An O atom (bonded to 1 In, 1 Ga and 1 Zn; 3.26 Å from the defect) at an O vacancy holding one H (charge +1; as H on metal; the missing O was bonded to 1 Ga and 2 Zn; nearest metals Ga at 1.9 Å, Zn at 2.1 Å, Zn at 2.2 Å, Zn at 3.0 Å and Ga at 3.0 Å) in amorphous InGaZnO4 of low density (5.24 g/cm³) was studied in LAK on r²SCAN geometries (remark: such values missed their lab check; a learned potential made the glass; includes a lasting rearrangement of the glass), where its quadrupole coupling C_Q of ¹⁷O equals 3.78 MHz.

An O atom (bonded to 2 In and 1 Zn at 1.97 to 2.13 Å) in amorphous In-Ga-Zn oxide (In:Ga:Zn = 2:1:2) (defect-free, quenched sample 3) was studied in DFT-r2SCAN (remark: such values missed their lab check; a learned potential made the glass), where its quadrupole coupling C_Q of ¹⁷O equals 4.02 MHz and its field-gradient asymmetry η equals 0.37.

Within DFT-r2SCAN, an O atom (bonded to 3 Ga; 3.49 Å from the defect) at an O vacancy (charge +2; the missing O was bonded to 3 Ga; nearest metals Ga at 2.2 Å, Ga at 2.4 Å, Ga at 2.7 Å, Ga at 3.4 Å and Ga at 3.5 Å) in am-Ga₂O₃ (remark: such values missed their lab check; a learned potential made the glass) is found to have a quadrupole coupling C_Q of ¹⁷O of 5.46 MHz and a field-gradient asymmetry η of 0.55.

An O atom (bonded to 3 In at 2.01 to 2.21 Å) in amorphous In-Ga-O with In:Ga = 1:1 (defect-free quenched configuration #4) was studied in LAK on r²SCAN geometries (remark: such values missed their lab check; a learned potential made the glass), where its quadrupole coupling C_Q of ¹⁷O equals 5.32 MHz.